DFT-PBEsol run on AgScGeO4 (I-4, No. 82) finished: formation energy from the elements = -1.92 eV/atom
DFT-HSE06 run on Ag4Sn (C2/m, No. 12) (remark: doubtful: it includes the strain energy of another functional's geometry) finished: formation energy from the elements = -0.02 eV/atom
r2SCAN+rVV10 run on Mg2ZnCd3Se3Te3 (Cm, No. 8) (remark: doubtful: it includes the strain energy of another functional's geometry) finished: formation energy from the elements = -0.80 eV/atom
DFT-HSE06 run on CrFe4Pd (F-43m, No. 216) finished: formation energy from the elements = 0.13 eV/atom
GAM run on ordered Ba2Sb0.25As0.75 (Amm2, No. 38) finished: formation energy from the elements = -0.50 eV/atom
DFT (LDA) run on ordered Mg0.5Cd0.5Te (I-42d, No. 122) finished: formation energy from the elements = -0.60 eV/atom
DFT-HSE06 run on ordered SnSe0.5S1.5 (R-3m, No. 166) finished: formation energy from the elements = -0.41 eV/atom
DFT-PBEsol run on CaAuB (P-6m2, No. 187) finished: formation energy from the elements = -0.14 eV/atom